Computed values

1. tetragonal MgGa<sub>2</sub>SnAs<sub>4</sub> [#82]: an optimally tuned hybrid (PBE-based, with a spin-orbit correction) theoretical E<sub>g</sub>,dir − E<sub>g</sub>,fund (OT hybrid functional) 0.00 eV
2. andalusite (Al<sub>2</sub>SiO<sub>5</sub>): r2SCAN meta-GGA mass density 3.15 g/cm3, decomposition energy ΔE<sub>d</sub> (compound minus competing phases) -4 meV/atom, atomization energy per atom 6.45 eV atom⁻¹ [expt.: density 3.15 g/cm³ (andalusite, specific gravity of mineral)]
3. orthorhombic ZnBe<sub>2</sub>O<sub>3</sub> [#44], (100) slab: r2SCAN meta-GGA surface energy per unit area 1.18 J/m^2
4. rhombohedral CdSn<sub>2</sub>GeSe<sub>4</sub> [#160]: r2SCAN meta-GGA shear modulus μ 16 GPa, tensile modulus 42 GPa